Simulation summary

WPd3Cu2 intermetallic [P4/mmm], +2% biaxial strain in the (001) plane; GGA-PBEsol; density of states N(E) averaged over approximately E_F ± 0.2 eV 0.545 states/eV per atom; ΔE vs. the undeformed cell 5.236 meV/atom; ⟨σ_∥⟩ (tension positive) 2.893 GPa
SrMg2Hg2 [I4/mmm]; BLYP; density of states N(E) averaged over approximately E_F ± 0.2 eV 0.582 states/eV per atom
Hf4TiAl3 intermetallic [Fmmm], +4.5% biaxial strain in the (001) plane; r²SCAN; density of states N(E) averaged over approximately E_F ± 0.2 eV 0.935 states/eV per atom; ⟨σ_∥⟩ (tension positive) 6.963 GPa
VMn2Ge (vanadium manganese germanide) [P4/mmm]; DFT-LDA; density of states N(E) averaged over approximately E_F ± 0.2 eV 0.858 states/eV per atom; mean magnitude of the group velocity on the Fermi surface 2.270 10⁵ m/s; spin polarization near E_F -51.92 %; largest on-site spin moment 0.527 μB
LaRu2Ga intermetallic [Cmcm], on the lattice of LaRu2Si; GGA-PBEsol; density of states N(E) averaged over approximately E_F ± 0.2 eV 0.725 states/eV per atom
MnO (manganese oxide) [R3m]; GGA-PBEsol (remark: not the ground state); density of states N(E) averaged over approximately E_F ± 0.2 eV 0.245 states/eV per atom; spin polarization near E_F -23.34 %; largest on-site spin moment 4.404 μB [observed: MnO (Fm-3m): ordered moment 5 μB (for Mn, neutron diffraction)]
ordered Hf2In0.5Ga0.5 [Cmmm], +2.4% uniaxial strain along [010], other dimensions held; rSCAN; density of states N(E) averaged over approximately E_F ± 0.2 eV 0.366 states/eV per atom
rutile-type O2Ru, +4.5% shear strain between [100] and [001]; PBEsol+SOC; density of states N(E) averaged over approximately E_F ± 0.2 eV 0.597 states/eV per atom
Zr3O [P6322], +1% biaxial strain in the (0001) plane, other dimensions held; r²SCAN; density of states N(E) averaged over approximately E_F ± 0.2 eV 0.647 states/eV per atom; ΔE vs. the undeformed cell 3.486 meV/atom; ⟨σ_∥⟩ (tension positive) 3.146 GPa
K2BaIrO5 (potassium barium iridium oxide) [Immm], +0.5% biaxial strain in the (001) plane; GGA-PBEsol; density of states N(E) averaged over approximately E_F ± 0.2 eV 0.725 states/eV per atom; ΔE vs. the undeformed cell 0.435 meV/atom; ⟨σ_∥⟩ (tension positive) 1.118 GPa
C4Hf5P [Immm]; BLYP; density of states N(E) averaged over approximately E_F ± 0.2 eV 0.163 states/eV per atom
ZrPd2RuSi4 (zirconium palladium ruthenium silicide) [Pm]; OFR2; density of states N(E) averaged over approximately E_F ± 0.2 eV 0.427 states/eV per atom
V2GaO6 [C2/m]; PBEsol+SOC; density of states N(E) averaged over approximately E_F ± 0.2 eV 0.423 states/eV per atom; largest on-site spin moment 0.497 μB; maximum absolute local orbital moment 0.009 μB
Ag8Si (silver silicide) [I4/mmm]; GGA-PBEsol; density of states N(E) averaged over approximately E_F ± 0.2 eV 0.248 states/eV per atom
Mg2ZnSb2 (magnesium zinc antimonide) [Ibam]; HSE; density of states N(E) averaged over approximately E_F ± 0.2 eV 0.103 states/eV per atom
Hf2ZrN2 (hafnium zirconium nitride) [R3m], at 10 GPa; r²SCAN-L; density of states N(E) averaged over approximately E_F ± 0.2 eV 0.323 states/eV per atom